DFT results

| Formula | Symmetry | Functional | Perceptual lightness L* | CIELAB a* | b* | C*ab |
|---|---|---|---|---|---|---|
| MgAgIn | P-62m | r²SCAN | 91 | -2 | -2 | 3 |
| Pd4CuZn8 | No. 25 | r²SCAN | 84 | 3 | 8 | 8 |
| PdAuGa4 | No. 123 | r²SCAN | 81 | 10 | -5 | 11 |
| La2U2Se9 | No. 51 | r2SCAN+rVV10 | 62 | 5 | 0.00 | 5 |
| La2Ni2Sn3 | No. 63 | r²SCAN | 74 | 0.00 | 0.00 | 0.00 |
| Sc2Pd2Zn | Immm | r²SCAN | 73 | 8 | 6 | 10 |
| Mg4Ag | No. 166 | r²SCAN | 96 | 1 | 1 | 1 |
| V5W2Al | No. 139 | r²SCAN | 78 | 2 | 0.00 | 2 |
| ScIr2Ga3 | Cmcm | r²SCAN | 78 | 0.00 | 6 | 6 |
| HoAsS | Pnma | r²SCAN | 73 | 0.00 | 12 | 12 |
| Mg5PdCu4 | No. 123 | r²SCAN | 91 | -3 | 3 | 5 |
| Y2InSn3 | Cmmm | r²SCAN | 80 | 2 | 0.00 | 2 |
| Mg15Ag | No. 187 | r²SCAN | 96 | 0.00 | 0.00 | 0.00 |
| TiVW2 | No. 216 | r²SCAN | 78 | 0.00 | 2 | 2 |
| WMoRuRh | Pmmm | r²SCAN | 84 | 1 | 1 | 2 |
| SrPd2Sn | R-3m | r²SCAN | 75 | -1 | 10 | 10 |